Compound	Symmetry	Theory	Isotropic Migdal–Eliashberg critical temperature [K]
GaLaSb2	No. 20	isotropic Eliashberg theory in PBEsol	0.0
Cd2La	No. 191	isotropic Eliashberg theory in PBEsol	2.5
CoLiSi	No. 129	isotropic Eliashberg theory in PBEsol	0.0
Ti2Al3	Fdd2	isotropic Eliashberg theory in PBEsol	0.0
TlPt5Sb	No. 123	isotropic Eliashberg theory in PBEsol	0.0
TaInS2	No. 187	isotropic Eliashberg theory in PBEsol	0.4
Ga2In2Ra	No. 139	isotropic Eliashberg theory in PBEsol	0.0
ThSnSe	P4/nmm	isotropic Eliashberg theory in PBEsol	0.0
LiCuBe2	Fm-3m	isotropic Eliashberg theory in PBEsol	1.5
ThSbTe	P4/nmm	isotropic Eliashberg theory in PBEsol	0.0
cesium graphite	No. 191	isotropic Eliashberg theory in r2SCAN	0.2
TcTiSb	No. 139	isotropic Eliashberg theory in r2SCAN	2.6
PbPdRhSb	No. 156	isotropic Eliashberg theory in PBEsol	0.8
SrRh3Ga2	P6/mmm	isotropic Eliashberg theory in PBEsol	2.6
Ir2SrSiP	No. 107	isotropic Eliashberg theory in PBEsol	0.0
La3Li5	No. 123	isotropic Eliashberg theory in PBEsol	4.6
Zn4Li5	No. 164	isotropic Eliashberg theory in PBEsol	0.6
ScRh3H2	R3m	isotropic Eliashberg theory in PBEsol	0.0
TiBeB	P-6m2	isotropic Eliashberg theory in PBEsol	0.1
Hf3Nb4Ag	P4/mmm	isotropic Eliashberg theory in PBEsol	6.6
GaIrGe	No. 8	isotropic Eliashberg theory in PBEsol	1.4
PbAs	Fm-3m	isotropic Eliashberg theory in PBEsol	1.8
Mg2Sc	No. 139	isotropic Eliashberg theory in PBEsol	0.0
AlMo2TiC2 MAX phase	-	isotropic Eliashberg theory in PBEsol	1.4